Q: What does ωB97M-V//r²SCAN+rVV10 give for AlMe2Cl adsorbed on hydroxylated wurtzite ZnO(10-10), with 3.0 terminal OH, 3.0 bridging OH and 3.0 H2O per nm² (molecular adsorption, coverage 0.75 nm⁻²) (remark: not checked against measurements; counts from the monomer, though the vapour can be largely dimers; a bond of the surface opens)?
A: The adsorption energy (negative if bound) is -2.05 eV.